DFT results

formula, symmetry, theory, shear modulus [GPa], Young's modulus [GPa]
Li₃FeN₂ (lithium nitridoferrate(III)), No. 72, r2SCAN, 76, 179
As4 Ga2 Mg1 Sn1, No. 121, r²SCAN+rVV10, 33, 84
Bi2 Mg1 Sc1, No. 164, r²SCAN+rVV10, 17, 47
Bi1 S3 Sc1, No. 70, r²SCAN+rVV10, 26, 64
Al1 N2 Ta1, No. 194, r2SCAN, 245, 586
Au4 Bi1 In7, No. 215, r2SCAN, 20, 56
Bi1 Cs1 O2, No. 15, r2SCAN, 12, 31
I6 Li2 Pa1, No. 163, r²SCAN+rVV10, 10, 24
F2 La2 P1, No. 164, r2SCAN, 42, 108
Ag1 Cu2 I4 Li1, No. 121, r2SCAN, 9, 24
Ni2 Pt1 Si6, No. 71, LDA, 41, 113
B26 Li2 Sr3, No. 65, r2SCAN, 116, 278
Pd4InAl, P4/nmm, r²SCAN+rVV10, 55, 148
O6 Po1 W1, No. 148, r²SCAN+U, 82, 176
Ag10 Al5 F28 Ga1, No. 2, r²SCAN+rVV10, 17, 47
Co32 Fe16 Si15, No. 229, r2SCAN, 121, 309
N10 Y2 Zr7, No. 2, r2SCAN, 146, 358
Cu7 O18 Si6, No. 146, r2SCAN, 34, 89
Nb3 Ni17 Sb2 Ta2 Tl1, No. 123, r2SCAN, 46, 121
As2 Mg4 Se1, No. 227, r2SCAN, 28, 71
C1 In1 Nb2 S2, No. 166, r2SCAN, 35, 93
NbSiP, P4/nmm, r2SCAN, 95, 241
Ba3 P3 Sn1, No. 14, r²SCAN+rVV10, 23, 58
Ba6 Cu3 Ge4 Li7 Mg1 S24 Si2, No. 1, r2SCAN, 25, 63
Ni10Pd5In5N3, P4/mmm, r2SCAN, 60, 162
W2AlB4, Immm, r2SCAN, 165, 418
C8 Mg1 O8 Zr12, No. 166, r2SCAN, 93, 223
Co1 Ni9, No. 63, r2SCAN, 93, 244
As8 Bi14 S12 Sn1 Tc1, No. 156, r2SCAN, 18, 44
Ge31TcTe8Se24, R3m, r²SCAN+rVV10, 24, 59
Hf5Si3, P63/mcm, r2SCAN, 96, 236
Mo2 N11 Na1 Sc2 Ti6, No. 166, r2SCAN, 134, 338